Calculated properties

(101) face of α-cristobalite (SiO₂) bearing 4.9 single silanols (≡Si–OH) per square nanometre, reaction O-SiH2(NEt2)* + H2O → O-SiH(NEt2)(OH)* + H2 (co-reactant's ligand exchange; following O-H* + SiH2(NEt2)2 → O-SiH2(NEt2)* + HNEt2; the grafted Si is bonded to one O of the surface), in-plane supercell area of 1.63 nm² / r2SCAN+rVV10 (remark: charges from the smooth valence density) / q_Bader(reacting Si) at the TS: 3.02 e